Crystal; Space group; System; Functional; Remark; Calculated band gap [eV]; lab value
AgGeSiP3; Cm; -; HSE; doubtful; 0.3; -
V12Al3Sn; Fm-3; -; HSE; -; 0.0; -
Ti3MoCo2; P4/mmm; (101) surface, 11.4 Å film; HSE; -; 0.0; -
Hf4SiGe3; Pm-3m; -; sX-LDA; -; 0.0; -
MgLa3Al2; P-3m1; -; HSE; -; 0.0; -
Al3As2Sb(10-10) slab; P63mc; 7.1 Å film; HSE; -; 1.6; -
Ti4Au4Al3Tl intermetallic; P-43m; -; HISS; -; 1.0; -
ZrTiSe2Te2; P2/m; -; DFT-LDA; -; 0.0; -
HfZr3Sb2P2; P3m1; -; HSEsol; -; 0.0; -
SnGeO4(100) slab; Pmmm; 7.6 Å film; PBEsol+D3(BJ); -; 0.4; -
cobalt phosphoselenide(100) slab; P21/c; 11.1 Å film; HSE; -; 1.0; -
silicon(010) slab; C2/m; 7.7 Å film, hydrogen-capped; HSE; -; 2.9; bulk Si (Fd-3m): band gap 1.11 eV (300 K)
Sr6TeS4Se; C2/m; -; HSE12s; -; 2.9; -
Mg2Cd2S3Te; P3m1; -; sX-LDA; -; 0.6; -
HfZr3S8; R-3m; sheet, 1 layer; r²SCAN+D3(BJ); -; 1.5; -
At2Br; C2; nanosheet, 4 layers; HSE06+D3(BJ); -; 1.6; -
Rh3Pt7 intermetallic; -; thin film exposing the (100) face, about 14 Å thick ({110} on the underlying cubic axes); GGA-PBEsol; -; 0.0; -
GaAl2As3; Cm; -; HSE; -; 2.1; -
iron metagermanate clinopyroxene; -; -; TASK; -; 0.0; -
lanthanum copper iridium germanide LaCuIrGe2; I-4m2; -; HSE; -; 0.0; -
calcium zirconium vanadium oxide CaZrV2O8; I-4m2; -; HISS+SOC; -; 4.8; -
La2PdCuO6; -; (11-20) film, about 8 Å thick, with S for the outermost O; HSE; doubtful: a missing or small moment may come from starting with too little spin, or none; 0.0; -
Ca6SnSiO2; P4/mmm; -; AM05; -; 0.0; -
tantalum gallium aluminum carbide Ta4GaAlC2; P-6m2; (11-20)-oriented surface, 7.7 Å film; HISS; -; 0.0; -